Computed values

Q: What does r2SCAN meta-GGA give for LaIrZn (P-6m2) (+2.4% uniaxial strain along [1-100], other dimensions held)?
A: The average nearest-neighbor distance is 2.752 Å, the minimum distance from Ir to its nearest neighbors is 2.525 Å and the maximum first-shell bond length around iridium is 2.536 Å.

Task: estimate the r2SCAN meta-GGA result for ScGaAl2N4 (P-42m) (-4.5% uniaxial strain along [001], other dimensions held).
Answer: average nearest-neighbor distance 1.909 Å, minimum distance from Ga to its nearest neighbors 1.945 Å and maximum first-shell bond length around gallium 1.945 Å

Q: What does r²SCAN+rVV10 give for TlCaSeCl (R3m, rhombohedral) (on the lattice of CaTlSeBr)?
A: The average nearest-neighbor distance is 2.917 Å and the mean distance between the chlorine site and the 3 closest atoms is 2.831 Å.

Task: estimate the r2SCAN meta-GGA result for Ti2Si (Immm, orthorhombic) (on the lattice of Ti2Ga).
Answer: average nearest-neighbor distance 2.749 Å and mean distance between the silicon site and the 12 closest atoms 2.837 Å